First-principles data

In4O5W (P21)
functional: r²SCAN
cell volume per atom: 16.8 A^3/atom

N11Si6Y3 (P4bm)
functional: r²SCAN
cell volume per atom: 11.9 A^3/atom

LiFe3Al4 (I4/mmm)
functional: GGA-PBEsol
G-modulus: 83 GPa
Young's modulus of elasticity: 209 GPa

C9Sc2Ta7Zr2 (P-1)
functional: r²SCAN
G-modulus: 157 GPa
Young's modulus of elasticity: 385 GPa